Computed values

[rev-vdW-DF2] the reaction CHCC(C)CC* → CCCC* + CHC* on Ru(10-11) (remark: this method missed its lab check): activation barrier from the adsorbed reactant = 0.98 eV
[optB88-vdW//rev-vdW-DF2] reaction MoH2(Cp)* → MoH2* + (Cp)* on Mo(321) (remark: the same calculation in rev-vdW-DF2 missed its lab check; the barrier may be far too high, as the path may not begin at the reactant's lowest pose; DFT didn't follow the whole path): activation barrier from the adsorbed reactant = 1.17 eV